DFT results

- chalcostibite copper antimony disulfide (space group Pnma, No. 62): DFT-r2SCAN calculated widest gap in the density of states around E$_F$ 0.954 eV, calculated occupied-unoccupied gap 0.954 eV; vs lab value: band gap 1.5 eV (direct, p-type)
- HfTaGaC (space group P-3m1), Ge substituting for Ga, 1 in 8: PET-OMat-S (machine-learned potential) energy of substitution -0.2 eV
- WAl$_5$ (space group P6$_3$22, No. 182), titanium atom occupying an aluminum lattice site (TiAl) (site 1 of 3), 1 in 40: DFT-r2SCAN lattice constant a 4.871 Å, cell parameter along the c axis 8.844 Å, average bond length at the dopant site (12 nearest neighbors) 2.795 Å, relative change in volume per atom 0.218 %
- (010) LaCrS$_3$ surface (space group Pnma, No. 62), 7.5 Å film: HSEsol E$_{vac}$ − E$_{VBM}$ 6.0 eV